Simulation summary

Formula; Space group; Method; Bulk modulus [GPa]
intermetallic Hf2TiAl; P4/mmm; PBEsol; 116
BaCaZn2Ge2; P-3m1; PBEsol; 49